Computed values

zinc-blende AlAs (F-43m, no. 216), arsenic-site oxygen, defect charge -1, O relaxes away from the ideal site | PBEsol | d(O–Al) for the 2 closest Al neighboring O or its starting site 1.85 Å | O–Al stretching force constant for the 2 nearest Al atoms among the neighbors of O and of its initial site 7.3 eV/Å² | distance r(O–Al) to the 3rd nearest of the Al atoms adjacent to O or to its site before relaxation 1.98 Å | k_stretch(O–Al) for the 3rd closest Al to O among those adjacent to it or to its initial site 1.8 eV/Å² | O–Al distance (4th nearest Al among the neighbors of O and of its original site) 3.12 Å | longitudinal spring constant between oxygen and its 4th nearest aluminum atom among the neighbors of its relaxed and initial positions 0.5 eV/Å²
single magnesium solute atom on a substitutional site 2.2 Å below the (0001) surface of titanium | rev-vdW-DF2 (remark: magnetic, but relaxed without spin) | Mg height above the topmost atoms of the clean surface -2.28 Å | deviation of the magnesium atom from the regular lattice position 0.12 Å | nearest Mg–Ti separation 2.82 Å | Bader charge of the magnesium atom 1.33 e | greatest distance moved by a host atom 0.10 Å
2H-MoS2 (P63/mmc), Sn on Mo's site | G₀W₀@r2SCAN + r2SCAN+rVV10 relaxation energies (remark: not converged with the cell's size; not checked against measurements) | (−/2−) CTL above the VBM 0.95 eV
w-Al0.67Sc0.33N(0001) capacitor (Al(111) electrodes, shorted, V = 0), 8 cation planes thick, ordered alloy with zigzag chains of the rarer cation, fcc Al strained to fit the film, abrupt single-domain model, with 1/3 O added for each outermost cation at its top interface, polarized toward the top interface | RPBE on r2SCAN+rVV10 geometries (remark: not checked against measurements; an electrode reconstructed; an electrode reconstructed in the reference capacitor; includes any change in the interface's reconstruction) | excess-oxygen formation energy at the initially stoichiometric interface (uncorrected, chemical potential set by O2 at 0 K) -3.94 eV per O added